Calculated properties

LiCd2AlO4 (I-4)
functional: r2SCANh
volume: 12.7 Å³ per atom

příbramite (CuSbSe2)
functional: HSE06
computed least direct gap: 1.07 eV